Calculated properties

formula; method; remark; result
O diffusion along the (10-11)[1-210] symmetric tilt grain boundary in hcp Ti; RPBE; the same calculation in r2SCAN missed its lab check; segregation energy, E_seg, with respect to the most stable bulk site in Ti (negative for attraction) -0.04 eV
Ru(CH2CHCH2)2(ads) → Ru(CH2CHCH2)(CH2CCH2)(ads) + H(ads) on the Ru(0001) surface; rev-vdW-DF2; -; ZPE difference between transition state and initial state -0.14 eV